clean W(110) surface, MoCl5 adsorbed on a full inhibitor layer of acetylacetone (enol) (bound by Hacac → C5H7O2* + ½ H2; 2.7 per nm²), less one molecule per cell,, in-plane cell area 1.48 nm², pressure of the gas 10 Pa; transition-state theory on rev-vdW-DF2//r2SCAN+rVV10 (remark: not checked against measurements; with estimated vibrations); log10 of the equilibrium fractional coverage by the intact molecule, ignoring reactions (400 °C): 0.0
methylated a-SiO2 slab modeling SiOCH, bearing 2.8 Si-CH3 groups and 1.4 OH groups per nm², p-toluidine adsorbed, in-plane cell area 1.45 nm², pressure of the gas 10 Pa; transition-state theory on ωB97M-V//r2SCAN+rVV10 (remark: not checked against measurements; one patch of a glass that a learned potential made; the slab may have a lower form); log10 of the equilibrium fractional coverage by the intact molecule, ignoring reactions (250 °C): -4.4
amorphous Si3N4 with surface densities of 4.3 NH2 and 4.3 NH per nm², bis(ethylcyclopentadienyl)ruthenium adsorbed on a full inhibitor layer of butanoic acid (bound by nPrCOOH + NH2* → C4H7O2* + NH3; 4.3 per nm²), less one molecule per cell,, in-plane cell area 1.16 nm², pressure of the gas 10 Pa; transition-state theory on r2SCAN+rVV10 (remark: not checked against measurements; one patch of a glass that a learned potential made; the slab has a lower form; with estimated vibrations); log10 of the equilibrium fractional coverage by the intact molecule, ignoring reactions (250 °C): -7.6
clean Ru(0001) surface, butyltrihydroxysilane adsorbed, in-plane cell area 1.01 nm², pressure of the gas 10 Pa; transition-state theory on optB88-vdW//r2SCAN+rVV10 (remark: not checked against measurements); log10 of the equilibrium fractional coverage by the intact molecule, ignoring reactions (250 °C): -1.6